crystal, symmetry, functional, result
orthorhombic perovskite strontium plumbate, -, r2SCAN with spin–orbit coupling, valence-band spin splitting Δ_v 0.00 meV; coefficient α of the SOC-induced valence-band spin splitting 0.00 eV Å; spin splitting Δ_CB 0.00 meV; coefficient α of the linear-in-k spin splitting in the conduction band 0.00 eV Å
Sr3Fe2RhO9, P-3m1, r2SCAN+U, ΔH_f -2.14 eV per atom
C8H18N3S3V, P2_1, r2SCAN+rVV10, "m_h* along a 1.9 m_e; b-axis hole mass m_h,b 17 m_e; m*_h,∥c 29 m_e"
CaCuCo2F8, Cmmm, r2SCAN+U, Cu quadrupolar coupling magnitude 145 MHz; highest nuclear quadrupole resonance frequency of copper 72.6 MHz; cobalt electric field gradient (V_zz) -9.72 ×10²¹ V/m²; EFG asymmetry parameter η at the Co site 0.31; Co quadrupolar coupling magnitude 98.7 MHz; highest nuclear quadrupole resonance frequency of cobalt 20.9 MHz